First-principles data

compound, space group, system, method, density of states within about 0.4 eV of the Fermi level [states/eV per atom]
PdTi4S8, C2/m, "substitutional Cl impurity at the S site (site 1 of 3), 1 in 16", TM, 0.433